{"compound": "CaHfNi2 intermetallic", "space_group": "P4/mmm, no. 123", "system": "Cd at the Ca position (CdCa), with 25% cadmium", "method": "DFT (LDA)", "near-Fermi-level density of states (DOS, window half-width ≈ 0.4 eV) [states/eV per atom]": 0.601}
{"compound": "MgHf12In3 intermetallic", "space_group": "P4/mmm, no. 123", "system": "neutral antisite In on the Hf sublattice (InHf) (site 4 of 5), 32-atom simulation cell", "method": "DFT (r2SCAN)", "average nearest-neighbor outward relaxation at the defect site [angstrom]": 0.010, "largest host-atom relaxation distance [angstrom]": 0.065}
{"compound": "ordered Cd0.6Zn0.4S", "space_group": "Imm2, no. 44", "system": "neutral Cd-site vacancy (VCd) (site 1 of 2), supercell size: 30 atoms, reference: pure elements", "method": "optB88-vdW", "remark": "doubtful: it includes the strain energy of another functional's geometry", "formation energy [eV]": 3.66}
{"compound": "Ag5F4Br", "space_group": "I4/m", "system": "(100) surface, 7.8 Å film", "method": "BEEF-vdW", "remark": "doubtful: it includes the strain energy of another functional's geometry", "E_surf [J/m^2]": 0.28}
{"compound": "AlBN2", "space_group": "P3m1, no. 156", "system": "Ge at the B position (GeB), site fraction 1/9", "method": "DFT-PBEsol", "net spin magnetic moment per cell [Bohr magnetons]": 0.999, "largest local spin magnetic moment μ_spin [Bohr magnetons]": 0.191}
{"compound": "FeCo9 intermetallic", "space_group": "P-6m2, no. 187", "method": "hybrid DFT (HSE06)", "near-Fermi-level density of states (DOS, window half-width ≈ 0.4 eV) [states/eV per atom]": 0.450, "spin polarization near the Fermi level [%]": -52.06, "largest local spin magnetic moment μ_spin [Bohr magnetons]": 3.103}
{"compound": "ScAuGa intermetallic", "space_group": "P-6m2, no. 187", "system": "Cd at the Ga position (CdGa), site fraction 1/12", "method": "hybrid DFT (HSE06)", "near-Fermi-level density of states (DOS, window half-width ≈ 0.4 eV) [states/eV per atom]": 0.309}
{"compound": "lithium strontium phosphide (LiSrP)", "space_group": "P63/mmc, no. 194", "system": "(11-20) surface plane, thickness t = 6.5 Å", "method": "rVV10", "remark": "doubtful: it includes the strain energy of another functional's geometry", "E_surf [J/m^2]": 1.06}